Simulation summary

Calculations on the aqueous reaction of water with SiF3-N(SiH3)2 (a model cluster for silicon nitride) that breaks the Si–N bond with the help of H2PO4⁻ (3 additional explicit water molecules, 1 M etchant, associative mechanism) with ωB97M-V/SMD//B3LYP-D4 (remark: this method missed its lab check; another path, with a much lower barrier, may be taken instead; ωB97M-V's Si-N barriers are far below those from measured etch rates) yield a Gibbs free energy of activation ΔG‡ at 25 °C for the greatest climb from the reactants or any previously reached minimum (whether or not on the path) of 44.6 kJ/mol and a common logarithm of the transition-state theory (TST) rate per bond per second in 1 molar etchant at 25 °C of 5.0. With ωB97M-V/SMD//B3LYP-D4, we obtain for HF2⁻-induced rupture of the Si–C bond of Si(OH)3-CH2SiH3 (a molecular model of SiC or SiCO) in aqueous media (3 additional explicit water molecules, 1 M etchant, associative mechanism) (remark: this method missed its lab check) an overall free-energy barrier ΔG‡ (25 °C, largest climb from the reactants or any earlier minimum) of 142.9 kJ/mol, a common logarithm of the transition-state theory (TST) rate per bond per second in 1 molar etchant at 25 °C of -12.2 and a log_10 of the per-bond second-order Eyring rate constant (M⁻¹ s⁻¹) at 25 °C in the dilute limit of -12.2. Calculations on Si–O bond cleavage in Si(OH)3-OSiH3 (a cluster model of SiO2) by HF in aqueous solution (1 further explicit water, etchant at 1 mol/L, associative path) with ωB97M-V/C-PCM//B3LYP-D4 (remark: this method missed its lab check) yield an overall free-energy barrier ΔG‡ (25 °C, largest climb from the reactants or any earlier minimum) of 80.8 kJ/mol and a common logarithm of the transition-state theory (TST) rate per bond per second in 1 molar etchant at 25 °C of -1.4. Calculations on HF2⁻-mediated Si–Ge bond scission in the SiGe model cluster SiH(GeH3)(OH)-GeH3 in water (3 additional explicit water molecules, 1 M etchant, associative mechanism) with r2SCAN-D4/SMD//B3LYP-D4 (remark: this method missed its lab check; a lower path may exist; ωB97M-V's barriers for Ge and SiGe are far above those from measured etch rates) yield an overall free-energy barrier ΔG‡ (25 °C, largest climb from the reactants or any earlier minimum) of 44.8 kJ/mol and a common logarithm of the transition-state theory (TST) rate per bond per second in 1 molar etchant at 25 °C of 4.9.